First-principles data

| Formula | Symmetry | Case | Method | Remark | Result |
|---|---|---|---|---|---|
| Sn5In | Cmmm, #65 | (010)-oriented surface, 7.2 Å film | r²SCAN | - | mean distance to the nearest neighbour 3.124 Å; distance between the film's outermost nuclei 4.440 Å; shortest distance between two atoms 3.112 Å |
| Co8Ti | I4/mmm, #139 | (101)-oriented surface, 9.5 Å film | r²SCAN | doubtful | mean distance to the nearest neighbour 2.394 Å; distance between the film's outermost nuclei 8.338 Å; shortest distance between two atoms 2.331 Å |
| Mo2Si3Ge | Amm2 | (010) surface, 6.8 Å film | r²SCAN | - | mean distance to the nearest neighbour 2.555 Å; distance between the film's outermost nuclei 4.885 Å; shortest distance between two atoms 2.491 Å |
| WHfSi | Pnma, #62 | (100)-oriented surface, 3.4 Å film | r²SCAN | - | mean distance to the nearest neighbour 2.550 Å; distance between the film's outermost nuclei 2.312 Å; shortest distance between two atoms 2.511 Å |
| Cu6NiPt5 | Immm, #71 | (001)-oriented surface, 17.1 Å film | GGA-PBEsol | - | mean distance to the nearest neighbour 2.563 Å; distance between the film's outermost nuclei 15.16 Å; shortest distance between two atoms 2.517 Å |
| ZnHgCdTe3 | P3m1, #156 | (11-20)-oriented surface, 4.5 Å film | r²SCAN | - | mean distance to the nearest neighbour 2.672 Å; distance between the film's outermost nuclei 2.967 Å; shortest distance between two atoms 2.572 Å |
| AlPtCa | - | (10-10)-oriented slab, about 12 Å thick (on the ordered crystal's own axes), with Zr for the outermost Ca | GGA-PBEsol | - | mean distance to the nearest neighbour 2.659 Å; height between the outermost atoms 10.24 Å; distance from a replaced site to the nearest atom of the rest of the film 2.565 Å |
| ZnRh3Nb2 | P4/mmm, #123 | (110)-oriented surface, 8.1 Å film | r²SCAN | - | mean distance to the nearest neighbour 2.632 Å; distance between the film's outermost nuclei 6.536 Å; shortest distance between two atoms 2.567 Å |
| Ti2Au2C | R-3m | (10-11) surface, 10.5 Å film | r²SCAN | - | mean distance to the nearest neighbour 2.357 Å; distance between the film's outermost nuclei 9.485 Å; shortest distance between two atoms 2.051 Å |
| DyCuAl | P-62m | (10-10) surface, 6.0 Å film | GGA-PBEsol | doubtful | mean distance to the nearest neighbour 2.636 Å; distance between the film's outermost nuclei 4.862 Å; shortest distance between two atoms 2.531 Å |
| GaInZn | C2/m, #12 | (001)-oriented surface, 17.9 Å film | GGA-PBEsol | - | mean distance to the nearest neighbour 2.647 Å; distance between the film's outermost nuclei 16.43 Å; shortest distance between two atoms 2.549 Å |
| EuFeO3 | Pnma | (100) surface, 10.7 Å film | GGA-PBEsol | not the ground state | mean distance to the nearest neighbour 1.964 Å; distance between the film's outermost nuclei 9.966 Å; shortest distance between two atoms 1.760 Å |
| Zn2CuRh3 | - | (010)-oriented slab, about 13 Å thick ({110} on the underlying cubic axes), with Au for the outermost Cu | GGA-PBEsol | - | mean distance to the nearest neighbour 2.564 Å; height between the outermost atoms 11.24 Å; distance from a replaced site to the nearest atom of the rest of the film 2.667 Å |
| Bi4SnSc5 | I4/m, #87 | (001)-oriented surface, 8.9 Å film | r²SCAN | - | mean distance to the nearest neighbour 2.930 Å; distance between the film's outermost nuclei 6.271 Å; shortest distance between two atoms 2.837 Å |
| ZrHf3C2N2 | R3m, #160 | (11-20)-oriented surface, 6.5 Å film | r²SCAN | - | mean distance to the nearest neighbour 2.130 Å; distance between the film's outermost nuclei 4.872 Å; shortest distance between two atoms 2.093 Å |
| Cu3YMg3 | P6_3/m, #176 | (0001)-oriented surface, 8.7 Å film | r²SCAN | - | mean distance to the nearest neighbour 2.586 Å; distance between the film's outermost nuclei 7.205 Å; shortest distance between two atoms 2.418 Å |
| In2Ti6O | Fm-3m, #225 | (111)-oriented surface, 4.8 Å film | r²SCAN | - | mean distance to the nearest neighbour 2.270 Å; distance between the film's outermost nuclei 3.067 Å; shortest distance between two atoms 2.067 Å |
| TcCs2Br6 | Fm-3m, #225 | (110)-oriented surface, 14.8 Å film | r²SCAN | - | mean distance to the nearest neighbour 2.783 Å; distance between the film's outermost nuclei 14.78 Å; shortest distance between two atoms 2.492 Å |
| RbScGeBr6 | P312 | (11-20) surface, 3.5 Å film | GGA-PBEsol | - | mean distance to the nearest neighbour 2.578 Å; distance between the film's outermost nuclei 3.419 Å; shortest distance between two atoms 2.464 Å |
| Li2CuSn2 | I41/amd | (001) surface, 9.6 Å film | r²SCAN | - | mean distance to the nearest neighbour 2.623 Å; distance between the film's outermost nuclei 8.071 Å; shortest distance between two atoms 2.551 Å |
| ZrSSe | Pnma, #62 | (010)-oriented surface, 3.8 Å film | HSE | - | mean distance to the nearest neighbour 2.433 Å; distance between the film's outermost nuclei 2.975 Å; shortest distance between two atoms 2.382 Å |
| BaCdOS | - | (11-20) film, about 8 Å thick (on the ordered crystal's own axes), with Ca for the outermost Ba | GGA-PBEsol | - | mean distance to the nearest neighbour 2.237 Å; height between the outermost atoms 6.252 Å; distance from a replaced site to the nearest atom of the rest of the film 2.121 Å |
| MgFe6Ge4 | - | (0001) film, about 13 Å thick (on the ordered crystal's own axes), with Si for the outermost Ge | GGA-PBEsol | - | mean distance to the nearest neighbour 2.453 Å; height between the outermost atoms 11.74 Å; distance from a replaced site to the nearest atom of the rest of the film 2.569 Å |
| MnTlSbI6 | P312, #149 | (11-20)-oriented surface, 11.3 Å film | HSE | - | mean distance to the nearest neighbour 2.878 Å; distance between the film's outermost nuclei 11.56 Å; shortest distance between two atoms 2.707 Å |